DFT results

## AlSnF5 in Immm
DFT-r2SCAN results
mean atoms-in-molecules (AIM) basin volume for Al: 3.1 Å3
mean atoms-in-molecules (AIM) basin volume for Sn: 20.1 Å3
mean atoms-in-molecules (AIM) basin volume for F: 15.9 Å3

## Cu2Zn3 in P-3m1
DFT-r2SCAN results
shortest Cu–Zn bond length: 2.44 Å

## LuNiC2 in Amm2
DFT-r2SCAN results
Re ε_r at 633 nm wavelength: 8.8
ε_2 at 633 nm: 15

## Ca2Ni3B6 in Cmmm
DFT-r2SCAN results
unscreened free-carrier plasma energy ħω_p: 3.47 eV
minimum Drude plasma frequency over polarization directions: 2.92 eV
lowest plasmon frequency: 17.54 eV
localised surface plasmon Q factor (−ε_1/ε_2) for 633 nm light: 0.23
percentage of solar radiation absorbed by an opaque slab: 41 %
fraction of daylight transmitted by a 10-nm-thick film: 27 %

## Li2HPO4 in Pmn21
DFT-r2SCAN results
a-axis hole effective mass: 2.7 m_e
m_h* along c: 7.5 m_e
b-axis hole effective mass: 12 m_e

## C8H18N4O5 in C2
r²SCAN+rVV10 shifted to the HSE06 gap results
n(589 nm) at 23° from the a axis: 1.60
refractive index n_b at 589 nm: 1.64
n (λ = 589 nm, E at 22° to c): 1.68

## MoPtSi in Pnma
DFT-r2SCAN results
σ_abs/V for a small spherical nanoparticle in water at λ = 400–700 nm: 12 μm²/μm³
σ_abs/V for a small spherical nanoparticle in water at λ = 700–1350 nm: 4.4 μm²/μm³

## La8ZnSi2 in C2/m
DFT-r2SCAN results
elastic tensor component C46: 1.2 GPa

## Ho2Pt in Pnma
DFT-r2SCAN results
ΔH_f: -1.07 eV atom⁻¹

## Ti3Rh5 in Pbam
DFT-r2SCAN results
elastic tensor component C44: 98.4 GPa
elastic tensor component C55: 100 GPa
elastic tensor component C66: 50.9 GPa

## Au4BiSb in F-43m
DFT-r2SCAN results
density of states at the Fermi level with spin-orbit coupling: 0.26 per eV per atom

## TlIn5S6 in P21/m
r²SCAN+rVV10 results
thallium 6s occupation number per atom: 1.9
normalized first moment of the occupied Tl 6s projected density of states about the VBM: -4.30 eV
thallium 6p occupation number per atom: 0.9
indium 5s occupation number per atom: 1.0
normalized first moment of the occupied In 5s projected density of states about the VBM: -5.67 eV
indium 5p occupation number per atom: 1.6

## TiW in Cmmm
DFT-r2SCAN results
N(E_F): 1.13 per eV per atom

## Tl2TiSb2Se6 in C2/m
DFT-HSE06 results
calculated energy band gap: 1.01 eV

## Ba2Ce3O8 in C2/m
DFT-r2SCAN results
oxygen 2p occupation number per atom: 4.8
normalized first moment of the occupied O 2p projected density of states about the VBM: -1.06 eV

## Hg2PaF6 in P-31m
DFT-r2SCAN results
interband imaginary permittivity ε″ at 0.5 eV: 0.00
interband imaginary permittivity ε″ at 0.75 eV: 0.00
interband imaginary permittivity ε″ at 1 eV: 0.00
interband imaginary permittivity ε″ at 1.25 eV: 0.00
interband imaginary permittivity ε″ at 1.5 eV: 0.00
interband imaginary permittivity ε″ at 2 eV: 0.09